Computed values

We ran optB88-vdW//rev-vdW-DF2 on MoO2(acac)2 on O-precovered Mo(110) (4.6 O per nm²) (1.75 nm² cell, acac: acetylacetonate) (remark: the same calculation in rev-vdW-DF2 missed its lab check on clean surfaces; an adsorbed state may be short-lived) and found that its E_ads − E_ads(clean surface), positive if weaker is 0.48 eV.

When CH3OH on Rh(111) in the presence of preadsorbed Cp (1.9 × 10¹⁴ cm⁻²) (1.57 nm² cell) is calculated with r2SCAN+rVV10//rev-vdW-DF2 (remark: the same calculation in rev-vdW-DF2 missed its lab check on clean surfaces; the slab's lower magnetic state isn't used; the clean surface's cell may differ in width; it binds differently on the clean surface), the E_ads − E_ads(clean surface), positive if weaker is 0.20 eV.

We ran RPBE//rev-vdW-DF2 on CH3CH(CH3)OH adsorbed on Ru(0001) precovered with 1.9 (MeCp) per nm² (1.59 nm² cell) (remark: the same calculation in rev-vdW-DF2 missed its lab check on clean surfaces; the clean surface's cell may differ in width) and found that its E_ads − E_ads(clean surface), positive if weaker is 0.22 eV.

When CH3O adsorbed on Ir(211) precovered with 1.6 acac per nm² (1.82 nm² cell, acac: acetylacetonate) is calculated with optB88-vdW//rev-vdW-DF2 (remark: the same calculation in rev-vdW-DF2 missed its lab check on clean surfaces; the layer has a lower arrangement that the search missed; the search may have missed a lower arrangement of the layer; the clean surface's cell may differ in width), the E_ads − E_ads(clean surface), positive if weaker is 0.06 eV.

We ran optB88-vdW//rev-vdW-DF2 on CH3N(CH3)CH2C(CH3)O adsorbed on the Al/Ni-terminated (110) surface of NiAl precovered with 2.4 dmap per nm² (1.64 nm² cell, dmap: 1-dimethylamino-2-propoxide) (remark: the same calculation in rev-vdW-DF2 missed its lab check on clean surfaces; the layer has a lower arrangement that the search missed; the clean surface's cell may differ in width; it binds differently on the clean surface) and found that its E_ads − E_ads(clean surface), positive if weaker is 0.98 eV.

We ran RPBE//rev-vdW-DF2 on SiH3Cl adsorbed on Si-terminated Mo3Si(110) precovered with 8.9 Si per nm² (1.35 nm² cell) (remark: the same calculation in rev-vdW-DF2 missed its lab check on clean surfaces; it binds differently on the clean surface) and found that its E_ads − E_ads(clean surface), positive if weaker is 1.07 eV.